Simulation summary

Task: estimate the optB88-vdW//rev-vdW-DF2 result for bond scission in adsorbed CCHCHC to give 2 CHC* on the Al/Ru-terminated surface of RuAl(110) (remark: the same calculation in rev-vdW-DF2 missed its lab check).
Answer: ETS − EIS, with the adsorbed reactant as initial state 1.22 eV

Task: estimate the r2SCAN+rVV10 result for the reaction O-H* + BCl3 → O-BCl2* + HCl (first ligand exchange) on hydroxylated m-HfO2(-111) slab carrying 2.3 terminal OH, 2.3 bridging OH and 2.3 H2O per square nanometre (1.31 nm² supercell) (remark: this method missed its lab check on barriers; a lower path may exist; other bonds change too).
Answer: Ea (from the adsorbed state) 1.19 eV and TS energy relative to isolated reactants -1.02 eV

Q: What does optB88-vdW on rev-vdW-DF2 geometries give for an ordered monolayer of the carboxylic acid C12H25NO2 (R-COOH → RCOO* + ½ H2, R = 11-aminoundecyl) on bare Rh(111) surface (remark: not checked against measurements; a small difference, which magnifies errors)?
A: The reaction energy ΔEr per molecule inserted into the monolayer (from 4.02 to 4.60 molecules/nm², negative if downhill) is -2.1 eV and the reaction energy ΔEr per molecule inserted into the monolayer (from 4.60 to 5.36 molecules/nm², negative if downhill) is -2.1 eV.

Task: estimate the harmonic transition-state theory on RPBE//rev-vdW-DF2 result for Mo(N(CH3)2)4* → Mo(N(CH3)2)3* + N(CH3)2* on C-precovered Mo(321) (7.2 C nm⁻²) (surface cell area 1.67 nm²) (remark: the surface itself rearranges; an adsorbed state may be short-lived).
Answer: log10(k1/s⁻¹), forward step, T = 200 °C 13.0, log10(k1/s⁻¹), forward step, T = 300 °C 13.1 and log10(k1/s⁻¹), forward step, T = 400 °C 13.1

Q: What does r²SCAN give for an interstitial Cl atom in cubic La2O3 (#206) (remark: the guest may have taken a host atom's site)?
A: The Bader charge of the Cl atom in charge state -1 is -0.75 e.

Task: estimate the PBEsol (partly with r2SCAN force constants) + T-matrix and Boltzmann transport result for a Mn-on-In substitution in cubic In2O3 (site In (C2), q = +1, 3 unpaired electrons, free-carrier scattering off) (remark: the same calculation in r2SCAN missed its lab check on dopants that give free carriers; the defect's scattering is probably a little low; leaves out scattering by the defect's spin or reorientation).
Answer: concentration of defects at which the phonon thermal conductivity at 300 K falls by 10% 1.4e+20 cm⁻³

Task: estimate the HSE result for N on O's site next to interstitial Li in alpha-quartz SiO2 (P3221) (charge +1, spin 1/2, about C1 symmetry, nucleus: O with 2 Si at 1.60 to 1.62 Å, 2.67 Å from the atom with the most spin).
Answer: principal component of A(¹⁷O) with the smallest absolute value 2.47 MHz, oxygen-17 hyperfine interaction tensor eigenvalue with the middle absolute value 2.57 MHz, ¹⁷O HFC principal value Aii (greatest in magnitude) -12.9 MHz and core spin-polarisation contribution to A_iso(¹⁷O) 3.99 MHz

Task: estimate the r2SCAN+rVV10 result for the band of the symmetric Al-O stretch of OH bonded to two Al (one mode per cell) at the reacting site after the step O-H* + (O)2HfCl2* → (O)3HfCl* + HCl (earlier: HfCl4 binds at O-H and loses Cl as HCl, then the grafted group loses Cl as HCl to another O-H) on hydroxylated α-Al2O3(0001) (15.3 bridging OH/nm²) (cell area 1.4 nm²) (remark: the product may have lower forms).
Answer: mean length of the bonds involved in the stretch 1.821 Å and Cartesian harmonic force constant k coupling the two atoms along their bond 10.4 eV/Å²